hexagonal Ca2Au6Si3 (calcium gold silicide) in P-62m, #189 by r2SCAN meta-GGA -> position of the reflectivity dip 400 nm, R_min at the reflectivity dip 35 %